Task: estimate the EAM (force field) result for the (111) L12 Al3Zr surface [Pm-3m] (11.8-Å-thick slab).
Answer: E_surf 1.0 J/m^2

Task: estimate the HISS result for a Sc atom occupying a Ti lattice site (site 1 of 3) in Sn2Ti5 [C2/m] (substitution level 1/20).
Answer: electronic DOS in a window of about ±0.4 eV centered on the Fermi energy 0.531 states/eV per atom

Task: estimate the PET-MAD-S 1.6 (machine-learned potential) result for Ag2Al2S3Te [C2].
Answer: formation energy -0.8 eV per atom

Task: estimate the r2SCAN+D4 result for As substituting for S (site 2 of 3) in NaAlP2S6 [Fdd2] (1 in 24).
Answer: net magnetic moment of the simulation cell (spin only) 1 μB and maximum spin magnetic moment on a single atom 0.360 μB

Q: What does r2SCAN+D3(BJ) give for a neutral S-site vacancy (site 2 of 3) in ordered HfS1.5Se0.5 [P21/m] (calculated in a cell of 24 atoms) (remark: doubtful: the moment doesn't fit the electron count, so bands are partly filled on this k-mesh)?
A: The net magnetic moment of the simulation cell (spin only) is 1.768 μB and the maximum spin magnetic moment on a single atom is 0.204 μB.

Task: estimate the DFT-r2SCAN result for Nb2TaW5 [I4/mmm].
Answer: cell length a 4.541 Å and cell length c 12.84 Å

Task: estimate the optB88-vdW result for Ag substituting for In in LaZnIn [P63mc] (1 in 8).
Answer: electronic DOS in a window of about ±0.4 eV centered on the Fermi energy 0.568 states/eV per atom

Q: What does PET-OMat-S (machine-learned potential) give for Cu4Pt5W [P4/mmm]?
A: The shear modulus (VRH average) is 69.85 GPa, the polycrystalline Young's modulus (Hill) is 187.3 GPa, the elastic stiffness coefficient c11 is 319.3 GPa, the elastic stiffness coefficient c12 is 120.2 GPa, the elastic stiffness coefficient c13 is 171.8 GPa and the elastic stiffness coefficient c33 is 216.3 GPa.

Q: What does WC give for the (10-10) Ag3Cu surface [P63/mmc] (9.7-Å-thick slab) (remark: doubtful: it includes the strain energy of another functional's geometry)?
A: The E_surf is 1.3 J/m^2.

Q: What does SOGGA give for CLa3Sb [Pm-3m]?
A: The volume is 26 Å³/atom.

Task: estimate the DFT-HSE06 result for Ge2K2O7Pb2 [P-3].
Answer: formation energy -1.6 eV per atom

Q: What does DFT-PBEsol give for CrF6MgRb [P312]?
A: The volume is 16 Å³/atom.

Task: estimate the r2SCAN0 result for a Cd atom occupying a Tl lattice site in cubic perovskite F3MgTl (substitution level 1/8).
Answer: calculated width of the largest electronic gap close to EF 2.370 eV, calculated highest occupied to lowest unoccupied eigenvalue gap 2.369 eV, net magnetic moment of the simulation cell (spin only) 1 μB and maximum spin magnetic moment on a single atom 0.531 μB

Q: What does DFT-PBEsol give for Sr2AlO4 [I4/mmm]?
A: The minimum optical phonon frequency ω_min at the Γ point (imaginary modes negative) is 123.5 cm⁻¹.

Task: estimate the DFT-r2SCAN result for a slab model of the (100) surface of AgAsFLa (with a thickness of about 8 Å, orientation given in the ordered crystal's own axes) (remark: doubtful: so small a gap may close between the k-points).
Answer: calculated VBM–CBM gap 0.1 eV

Task: estimate the PET-OMat-S+D3(BJ) (machine-learned potential) result for an isolated sheet of InSe3 [P1] (1L).
Answer: cleavage energy 0.3 J/m^2

Q: What does DFT (LDA) give for a neutral As-site vacancy (site 3 of 8) in ordered Ga0.375Al0.625As [Pm] (calculated in a cell of 32 atoms) (remark: doubtful: the moment doesn't fit the electron count, so bands are partly filled on this k-mesh)?
A: The net magnetic moment of the simulation cell (spin only) is 0.516 μB and the maximum spin magnetic moment on a single atom is 0.039 μB.

Q: What does r2SCAN+D3(BJ)-ATM+SOC give for a sheet of Ag2RhCl6 [R-3] (2 layers)?
A: The cleavage energy is 0.2 J/m^2.

Q: What does DFT-PBEsol give for a neutral native Sc interstitial in LaP4ScY2 [P2/m] (calculated in a cell of 32 atoms)?
A: The electronic DOS in a window of about ±0.4 eV centered on the Fermi energy is 0.253 states/eV per atom.

Task: estimate the DFT-PBEsol result for Cu substituting for Cd in Rb2MgCdF6 [Fm-3m] (1 in 4) (remark: doubtful).
Answer: calculated width of the largest electronic gap close to EF 2.844 eV

Task: estimate the r2SCAN-L result for neutral Pd on the Cu site in AsCuPd5 [P4/mmm] (calculated in a cell of 28 atoms).
Answer: electronic DOS in a window of about ±0.4 eV centered on the Fermi energy 0.617 states/eV per atom

Q: What does AM05 give for a Sb atom occupying a Pb lattice site (site 1 of 3) in O12Pb3SrTi4 [Amm2] (substitution level 1/6) (remark: doubtful: the moment doesn't fit the electron count, so bands are partly filled on this k-mesh)?
A: The net magnetic moment of the simulation cell (spin only) is 0.768 μB and the maximum spin magnetic moment on a single atom is 0.187 μB.

Task: estimate the DFT-HSE06 result for a Hg atom occupying a Ga lattice site (3-fold site) in Ba5Ga5Sn [P-6m2] (substitution level 1/20) (remark: doubtful: it includes the strain energy of another functional's geometry).
Answer: substitution energy E_sub 0.1 eV

Q: What does DFT-PBEsol give for Ni7Cu2 [P-31m]?
A: The electronic DOS in a window of about ±0.4 eV centered on the Fermi energy is 1.458 states/eV per atom, the spin polarization ratio near the Fermi energy is -51.35 % and the maximum spin magnetic moment on a single atom is 0.548 μB.

Task: estimate the HISS result for the (110) surface of V3Au2 [I4/mmm] (8.6 Å film).
Answer: electronic DOS in a window of about ±0.2 eV centered on the Fermi energy 0.619 states/eV per atom

Task: estimate the PET-OMat-S (machine-learned potential) result for MgSnZr6 [P-6m2].
Answer: shear modulus (VRH average) 37.79 GPa, polycrystalline Young's modulus (Hill) 99.86 GPa, elastic stiffness coefficient c11 143.4 GPa, elastic stiffness coefficient c12 77.62 GPa, elastic stiffness coefficient c13 61.57 GPa and elastic stiffness coefficient c33 151.0 GPa

Q: What does r2SCAN+rVV10 give for a Bi atom occupying a Pd lattice site in PdS3Si [C2/m] (substitution level 1/6) (remark: doubtful)?
A: The net magnetic moment of the simulation cell (spin only) is 1 μB and the maximum spin magnetic moment on a single atom is 0.489 μB.

Task: estimate the DFT (LDA) result for a (001) film of Au5Zn2Ga2 (about 10 Å thick (on the ordered crystal's own axes), with Ag for the outermost Au).
Answer: vacuum work function 4.3 eV

Q: What does DFT-r2SCAN give for neutral Sc on the Co site in Co3PtSc2 [P63/mmc] (calculated in a cell of 36 atoms)?
A: The electronic DOS in a window of about ±0.4 eV centered on the Fermi energy is 0.693 states/eV per atom, the spin polarization ratio near the Fermi energy is -28.21 %, the net magnetic moment of the simulation cell (spin only) is 17.25 μB and the maximum spin magnetic moment on a single atom is 1.489 μB.

Task: estimate the DFT-HSE06 result for a (100) film of CoSe2 (about 9 Å thick, with S for the outermost Se).
Answer: vacuum work function 5.6 eV

Task: estimate the HISS result for a neutral O-site vacancy (2-fold site) in AlMo2O8Tl [P-3m1] (calculated in a cell of 36 atoms).
Answer: calculated highest occupied to lowest unoccupied eigenvalue gap 2.781 eV

Q: What does DFT-PBEsol give for the (010) surface of BaPd2Al5 [Immm] (11.0 Å film)?
A: The E_surf is 1.3 J/m^2.